Simulation summary

Calculations on La2Cu2AlGa5 [Amm2] with r2SCAN meta-GGA yield a bulk modulus of 85 GPa.

With EAM (force field), we obtain for Ta2NiAl3 [P63/mmc] (remark: doubtful: it relaxed to a cell whose proportions differ from the given one's by over 8%) a bulk modulus of 123 GPa.